We ran r2SCAN+rVV10 on an F atom (in F4Mo; bonded to Mo) of reacted MoF6 (split into F4Mo (on Al) and 2 × F (on Al)) on bare Al(111) (coverage 0.91 per nm²) (remark: other products may be lower) and found that its F–Mo bond length is 1.85 Å and its vertical position with respect to the top non-H surface atom prior to adsorption is 2.9 Å.